Simulation summary

At the r2SCAN-D4/SMD//B3LYP-D4 level, F⁻-assisted hydrolysis of the Si–Ge bond in SiH2(GeH3)-GeH3 (SiGe cluster model) in aqueous solution (3 extra explicit H2O, [etchant] = 1 M, direct route, no adduct) (remark: this method missed its lab check; the change with temperature is unreliable; ωB97M-V's barriers for Ge and SiGe are far above those from measured etch rates) shows a per-bond log10 TST rate (rate in s⁻¹) for 1 M etchant at T = 80 °C of -2.1. According to LC-ωPBE-D3(BJ)/SMD//B3LYP-D4, the aqueous oxidation of the In-Sb bond of InCl2(H2O)-SbH2 (a cluster model of InSb) by Br2 (3 further explicit waters, etchant at 1 mol/L, one-step oxidation) (remark: this method missed its lab check; the change with temperature is unreliable; rough, as its top isn't a saddle; B3LYP-D4 and ωB97M-V disagree, so the saddle may be misplaced; the metal has fewer neighbors than in many solids, so may react far more easily than its film; the metal may hold too few waters; ωB97M-V's barriers on metals are below measured ones) has a per-bond log10 TST rate (rate in s⁻¹) for 1 M etchant at T = 80 °C of 4.2. At the PBE0-D3(BJ)/SMD//B3LYP-D4 level, the cleavage of the Si–Br bond in the SiH2(SiH3)–Br cluster model of halogen-etched silicon by HF2⁻ in aqueous solution (associative attack at 1 molar etchant, with 3 more water molecules included explicitly) (remark: this method missed its lab check; the change with temperature is unreliable; rough, as its top isn't a saddle) shows a per-bond log10 TST rate (rate in s⁻¹) for 1 M etchant at T = 80 °C of 6.6. At the PBE0-D3(BJ)/SMD//B3LYP-D4 level, Ge-Si bond breaking by HF2⁻(aq) in SiGe modeled as a Ge(SiH3)(OH)2-SiH3 cluster (no further explicit waters, etchant at 1 mol/L, associative path) (remark: this method missed its lab check; the change with temperature is unreliable; with so few waters the separated reactants lie too high, so the etchant seems too reactive; ωB97M-V's barriers for Ge and SiGe are far above those from measured etch rates) shows a per-bond log10 TST rate (rate in s⁻¹) for 1 M etchant at T = 80 °C of -5.9. At the LC-ωPBE-D3(BJ)/SMD//B3LYP-D4 level, the reaction of H3PO4 with Si(NH2)3–NHSi(CH3)3 (model compound for SiCN) that cleaves the Si–N linkage in aqueous solution (associative attack at 1 molar etchant, with 3 more water molecules included explicitly) (remark: this method missed its lab check; the change with temperature is unreliable; probably overstates the barrier, as another protonated group would leave first; ωB97M-V's Si-N barriers are far below those from measured etch rates) shows a per-bond log10 TST rate (rate in s⁻¹) for 1 M etchant at T = 80 °C of 4.8 and a per-bond log10 TST rate (rate in s⁻¹) for 1 M etchant at T = 160 °C of 6.6. According to ωB97M-V/C-PCM//B3LYP-D4, the aqueous cleavage of the Si-O bond of Si(SiH3)3-OH (a cluster model of silicon) by F⁻ (associative attack at 1 molar etchant, with 3 more water molecules included explicitly) (remark: this method missed its lab check; the change with temperature is unreliable) has a per-bond log10 TST rate (rate in s⁻¹) for 1 M etchant at T = 80 °C of -0.1. According to r2SCAN-D4/SMD//B3LYP-D4, the aqueous cleavage of the Si-C bond of Si(OH)3-CH2SiH3 (a cluster model of SiC or SiCO) by OH⁻ with N(CH3)4⁺ (associative route in 1 M pre-associated etchant with 3 extra explicit solvent waters) (remark: this method missed its lab check; the change with temperature is unreliable) has a log10(k_Eyring/s⁻¹) per bond at 80 °C with 1 mol/L pre-associated etchant of -3.4. According to r2SCAN-D4/SMD//B3LYP-D4, Si–O bond cleavage in Si(OSiH3)3-OH (SiO2 cluster model) by HO2⁻ in aqueous solution with the anion's O–O bond left intact (associative attack at 1 molar etchant, with 3 more water molecules included explicitly) (remark: this method missed its lab check; the change with temperature is unreliable) has a per-bond log10 TST rate (rate in s⁻¹) for 1 M etchant at T = 80 °C of 1.9. At the LC-ωPBE-D3(BJ)/SMD//B3LYP-D4 level, the hydrolytic cleavage of Si–H by liquid water in the Si(SiH3)(SnH3)(OH)–H cluster representing SiGeSn (3 additional explicit water molecules, pure water, direct pathway without an adduct) (remark: this method missed its lab check; the change with temperature is unreliable) shows a log10(k_Eyring/s⁻¹) per bond at 80 °C in pure water of -5.3 and a log10(k_Eyring/s⁻¹) per bond at 160 °C in pure water of -3.6. According to PBE0-D3(BJ)/SMD//B3LYP-D4, hydrolytic Si–N scission mediated by aqueous HF in a Si(NHSiH3)2(OH)-NHSiH3 cluster representing silicon nitride (associative attack at 1 molar etchant, with 3 more water molecules included explicitly) (remark: this method missed its lab check; the change with temperature is unreliable; ωB97M-V's Si-N barriers are far below those from measured etch rates) has a per-bond log10 TST rate (rate in s⁻¹) for 1 M etchant at T = 80 °C of 1.2. According to PBE0-D3(BJ)/SMD//B3LYP-D4, aqueous Si–H hydrolysis on silicon with H3PO4 as promoter (cluster model: SiH(SiH3)2-H) (3 extra explicit H2O, [etchant] = 1 M, direct route, no adduct) (remark: this method missed its lab check; the change with temperature is unreliable) has a per-bond log10 TST rate (rate in s⁻¹) for 1 M etchant at T = 80 °C of -6.8 and a per-bond log10 TST rate (rate in s⁻¹) for 1 M etchant at T = 160 °C of -4.9. At the ωB97M-V/C-PCM//B3LYP-D4 level, the aqueous cleavage of the P-O bond of PO(OH)2-OPO(OH)2 (a cluster model of phosphosilicate glass) by water (helped by H3PO4) (3 extra explicit H2O, [etchant] = 1 M, direct route, no adduct) (remark: this method missed its lab check; the change with temperature is unreliable) shows a per-bond log10 TST rate (rate in s⁻¹) for 1 M etchant at T = 80 °C of -5.1 and a per-bond log10 TST rate (rate in s⁻¹) for 1 M etchant at T = 160 °C of -1.8.